Simulation summary

intermetallic Sc2PtPd [Fm-3m], neutral Pd antisite on the Sc site (PdSc), cell size N_atoms = 32 by GGA-PBEsol -> density of states within about 0.4 eV of the Fermi level 0.598 states/eV per atom
ordered GaAs0.375Sb0.625 [Pm] by GAM -> density of states within about 0.4 eV of the Fermi level 0.042 states/eV per atom
Na2TlAs [P21/m] by optPBE-vdW (remark: doubtful: it includes the strain energy of another functional's geometry) -> energy of formation -0.33 eV/atom
Ca2MgV2O8 (calcium magnesium vanadium oxide) [R-3m] by revTPSS -> median energy of the optical transitions 7.240 eV
ThIn2PbTe4 (thorium indium lead telluride) [P2/m], Br substitutional on Te (BrTe) (next to 3 In, 2 Pb and 1 Th), 1-in-16 replacement by GGA-PBEsol (remark: doubtful) -> substitution energy -0.45 eV
MgTi3N (magnesium titanium nitride) [R-3m], Hf substitutional on Ti (HfTi), 1-in-21 replacement by HSE06 hybrid DFT -> density of states within about 0.4 eV of the Fermi level 0.492 states/eV per atom
K3Ag3Sb2 (potassium silver antimonide) [R-3m], As substitutional on Sb (AsSb), 1-in-8 replacement by GGA-PBEsol -> theoretical widest gap near the Fermi level 1.082 eV, theoretical gap between filled and empty levels 1.082 eV
Ca2Au6Sb, (10-10) film, about 11 Å thick (on the ordered crystal's own axes) by HSE12s -> theoretical band gap 0.00 eV
CdHgZn5Te7 (cadmium mercury zinc telluride) [R3m], neutral Zn vacancy (VZn) (site 1 of 5), 42-atom supercell, elemental reference states by r2SCAN meta-GGA -> defect formation energy 2.61 eV
SrAg2InGa [Imm2], neutral Ag-on-In antisite, 25-atom cell, from the pure elements by HSE06 hybrid DFT (remark: doubtful: it includes the strain energy of another functional's geometry) -> defect formation energy 0.61 eV
intermetallic Mg3RhZn8 [R3m] by DFT-LDA (remark: doubtful) -> density of states within about 0.4 eV of the Fermi level 0.221 states/eV per atom
intermetallic Pd4Au3Al(1 0 0) slab [I4/mmm], 10.2-Å-thick slab by HSE06 hybrid DFT (remark: doubtful: it includes the strain energy of another functional's geometry) -> surface energy 1.25 J/m2
Ca6Si2O [P2_1/c] by PBE0 -> theoretical widest gap near the Fermi level 1.441 eV, theoretical gap between filled and empty levels 1.441 eV
Sn2BiSb3Te8 [Cm], neutral native Te interstitial (Te(i)), cell size N_atoms = 42 by r2SCAN+rVV10 -> largest shift of a host atom 1.004 Å
Gd3AlO6 (gadolinium aluminum oxide) [Cmc2_1], neutral interstitial Cu (Cu(i)), 40-atom supercell, elemental reference states by MS-PBEl (remark: doubtful: it includes the strain energy of another functional's geometry) -> defect formation energy 5.01 eV
Ta6S11Br [P31m], pair in the close arrangement by r2SCAN+D3(BJ) -> density of states within about 0.4 eV of the Fermi level 0.524 states/eV per atom
HfC (hafnium carbide) [P6_3/mmc] by GGA-PBEsol -> density of states within about 0.4 eV of the Fermi level 0.230 states/eV per atom
KVCl6 [F-43m], (110) surface, 6.8 Å film by HISS -> electron affinity 6.03 eV
Sn3PtS7Se [Cm], Sb substitutional on Sn (SbSn) (next to 6 S), 1-in-6 replacement by HSE06 hybrid DFT (remark: doubtful: it includes the strain energy of another functional's geometry) -> substitution energy 1.32 eV
HfRh3Ge2 (hafnium rhodium germanide) [P6_3/mmc], Ta substitutional on Hf (TaHf), 1-in-6 replacement by HSE06 hybrid DFT -> density of states within about 0.4 eV of the Fermi level 0.210 states/eV per atom
Sn2TiTe2Se4 [C2/m] by rev-vdW-DF2 -> energy of formation -0.44 eV/atom
intermetallic Au4Ga3Sn3 [P3m1], neutral Au antisite on the Sn site (AuSn) (site 1 of 3), 40-atom supercell, elemental reference states by r2SCAN meta-GGA (remark: doubtful) -> defect formation energy 0.20 eV
Sr2IrO3 (strontium iridium oxide), (100) slab, ≈7-Å-thick layer with the outermost Ir substituted by Rh, indices in the ordered crystal's lattice basis by HSE06 hybrid DFT -> net moment 0.10 μB/atom
hcp Ba(10-10) slab [P6_3/mmc], 11.3-Å-thick slab by HSE03 (remark: doubtful: it includes the strain energy of another functional's geometry) -> surface energy 0.34 J/m2
intermetallic W2Ir9Pt [P4/mmm], neutral Ir antisite on the Pt site (IrPt), cell size N_atoms = 48 by r2SCAN+SOC -> density of states within about 0.4 eV of the Fermi level 0.647 states/eV per atom
CsK2OCl [P4/mbm] by HSE06 hybrid DFT -> volume 30.5 Å³/atom
TaWMoSe6 (tantalum tungsten molybdenum selenide) [Cm], two-dimensional structure, 2-layer stack by DFT-LDA -> density of states within about 0.2 eV of the Fermi level 0.447 states/eV per atom
Ba3NiO4 (barium nickel oxide) [R-3c], B substitutional on Ni (BNi), 1-in-4 replacement by GGA-PBEsol -> net spin moment of the cell 5 μB, largest spin moment on one atom 1.118 μB
CaIn2S4 (calcium indium sulfide) [I422] by GGA-PBEsol -> theoretical band gap 1.98 eV; vs experiment: CaIn2S4 (Fd-3m): optical gap 2.03 eV (powder, direct, hydrothermal microspheres, UV-Vis DRS Tauc plot)
ordered Zr0.75Ti0.25N [Cmmm], neutral Ti vacancy (VTi), 32-atom supercell, elemental reference states by HSE06 hybrid DFT (remark: doubtful: it includes the strain energy of another functional's geometry) -> defect formation energy 2.57 eV
intermetallic FeIrCo4(1 1 0) slab [Pmmm], 6.2-Å-thick slab by SevenNet-l3i5 (machine-learned potential) (remark: not the ground state) -> surface energy 2.64 J/m2
Lu2MnSe4 (lutetium manganese selenide) [I4_1/amd], Zr substitutional on Lu (ZrLu), 1-in-8 replacement by SevenNet-l3i5 (machine-learned potential) -> substitution energy 1.07 eV